| crystal | symmetry | method | result |
|---|---|---|---|
| cubic Os$_3$Si | Fm$\bar{3}$m | GGA-PBEsol | volume 14 Å³ per atom |
| In6GaTe6Se | R3m | GGA-PBE | density of states within about 0.4 eV of the Fermi level 0.399 states/eV per atom |